Computed values

We ran r²SCAN on CaWAs2 (P6_3/mmc) and found that its net magnetization is 0.00 Bohr magnetons per atom. We ran r²SCAN on WO2Cl2·H2O (Pmn2_1) and found that its formation energy per atom is -1.50 eV atom⁻¹. We ran r2SCAN+rVV10 on alpha-beryllium bromide and found that its hole effective mass in the heaviest direction is 13.8 m_0, its energy separation between the highest and second-highest valence bands at the VBM k-point is 0.55 eV, its smallest splitting between the lowest and next conduction bands near the conduction band minimum is 0.12 eV, its smallest separation ΔE_min to the next band for near-edge hole states is 0.32 eV, its energy of the lowest opposite-spin conduction state above the conduction band minimum is 0.00 eV and its energy separation between the VBM and the opposite-spin valence band edge is 0.00 eV. When CsPaO3 (Pm-3m) is calculated with r²SCAN, the net magnetization is 0.00 Bohr magnetons per atom. We ran r2SCAN+U on Li6CoF8 (Fm-3m) and found that its net magnetization is 0.00 Bohr magnetons per atom. When Fe3Ru4Ge (Im-3m) is calculated with r²SCAN, the density is 10.22 g/cm^3, the signed distance to the hull of all other phases (positive above) is 27 meV/atom, the cohesive energy per atom is 5.47 eV atom⁻¹ and the density of states at the Fermi level is 0.69 per eV per atom. When Na3HO (R-3) is calculated with rev-vdW-DF2, the density is 1.73 g/cm^3. We ran r²SCAN on ZnAl2P4 (Pna21) and found that its density is 2.84 g/cm^3 and its cohesive energy per atom is 3.67 eV atom⁻¹. We ran HSE06 on LaSnSbO6 (P312) and found that its calculated energy band gap is 5.12 eV. We ran r²SCAN on Y2Au (Pnma) and found that its net magnetization is 0.00 Bohr magnetons per atom. We ran HSE06 on B3PS2 (R3m) and found that its calculated energy band gap is 2.28 eV. We ran r²SCAN on PtOsO4 (Cmmm) and found that its density is 11.45 g/cm^3, its cohesive energy per atom is 5.04 eV atom⁻¹ and its density of states at the Fermi level is 0.388 per eV per atom.